Computed values

With r2SCAN meta-GGA, we obtain for Pt<sub>3</sub>Zn<sub>3</sub>Sn<sub>2</sub> (#25) an E<sub>form</sub> of -0.28 eV atom⁻¹.